Computed values

Rh(acac)3/Al(CH₃)₃ thermal ALD process for Rh on Rh(111), doses: 10 Pa for 2 s then 100 Pa for 10 s, with 5 s purges, acac: acetylacetonate
functional: a mean-field microkinetic model on optB88-vdW//rev-vdW-DF2 (worse than guessing on published processes)
remark: this model missed its lab check; the model has no sink for the precursor's carbon, so any that stays limits growth; saturation is unsure, as dense layers rebuild the surface; no growth of Rh, with solid C favoured; that may be false, as this functional puts deposition too far uphill; the co-reactant alone keeps depositing its own metal
net Rh growth per cycle (300 °C): 0.00 atoms/nm²

thermally driven atomic layer deposition of RhSi on RhSi(011) (MnP prototype, b < a < c, Si termination) with the Rh(CH₂CHCH₂)₃ half-cycle followed by the SiH₃N(CH₃)₂ half-cycle, doses: 10 Pa for 2 s then 100 Pa for 10 s, with 5 s purges
functional: a mean-field microkinetic model on optB88-vdW//rev-vdW-DF2 (worse than guessing on published processes)
remark: this model missed its lab check; growth from the precursor alone may be false; the precursor already loosens a ligand as it lands; the model has no sink for the precursor's carbon, so any that stays limits growth; unlimited, CVD-like growth from an endless supply of gas, with solid C favoured
net Rh growth per cycle (400 °C): 5.9 atoms/nm²
net Si growth per cycle (400 °C): 7.9 atoms/nm²